First-principles data

| Crystal | Case | Theory | Remark | Core-level Zr 3d5/2 binding energy (from the vacuum level of the adsorbate-free surface, calibrated to one measured line) [eV] |
|---|---|---|---|---|
| hydroxylated monoclinic ZrO2(-111), with 4.5 bridging OH per nm² | surface Zr atom (bonded to 6 O, and to Cl of the adsorbate; 1.6 Å below the adsorbate-free surface's top heavy atom) beside the adsorbed product of the step O-H* + SiH2Cl2 → O-SiH2Cl* + HCl, coverage 0.75 per nm² | HSE06 ΔSCF on r2SCAN+rVV10 geometries | its lab check passed, but had no case like this; its calibration, in a metal, may not carry over; the product may have lower forms; less sure for a transition metal in a compound | 186.13 |